DFT results

Within DD-PBE0 on HSE06 geometries, the Mg-Ti pair (Mg(Al)–Ti(Al)) in wurtzite AlN (space group P63mc, no. 186) (charge +1, spin 1/2, about Cs symmetry, nucleus: Al with 4 N at 1.87 to 1.91 Å, 1.91 Å from the atom with the most spin) (remark: the isotropic part lacks core polarization) is found to have an isotropic ²⁷Al hyperfine coupling a of -26.8 MHz and an axial ²⁷Al hyperfine coupling b (A∥ = a + 2b) of 1.25 MHz.

Within DD-PBE0 on HSE06 geometries, Ta in an interstitial position in corundum (Al2O3) (charge +2, spin 1/2, about Ci symmetry, nucleus: Al with 6 O at 1.80 to 2.00 Å, 2.91 Å from the atom with the most spin, mean of 2 alike) (remark: this charge is never the stable one; the isotropic part lacks core polarization) is found to have an isotropic ²⁷Al hyperfine coupling a of 11.5 MHz and an axial ²⁷Al hyperfine coupling b (A∥ = a + 2b) of 0.68 MHz.